Simulation summary

1. Mg at the Σ5 (310)[001] symmetric tilt grain boundary in fcc Cu, substituting for Cu 1.6 Å from the boundary plane, one solute atom per 0.81 nm²: r2SCAN (remark: this method missed its lab check) E_seg vs. substitutional solute in bulk Cu (E_seg < 0: segregation favored) -0.29 eV